Calculated properties

orthorhombic Zn2HfO4 in Cmmm; hybrid DFT (HSE06) (remark: doubtful: two programs disagree under PBEsol; without LO-TO splitting); highest zone-center phonon frequency: 697 cm-1